First-principles data

When CH3CH2SH(ads) on the clean (100) face of TiC (adsorbed as the whole molecule, 0.82 per square nanometre) is calculated with vdW-DF2 (remark: at best metastable, as a reacted form is lower in r2SCAN+rVV10), the shortest bond from adsorbate S to surface Ti is 2.82 Å.